First-principles data

tetragonal Al3NiPt4 (I4/mmm, tetragonal)
functional: r²SCAN
remark: doubtful: the cell and its end members may not have kept one structure
excess enthalpy over a mechanical mixture of P4/mmm NiPt and P4/mmm AlPt: -96.88 meV atom⁻¹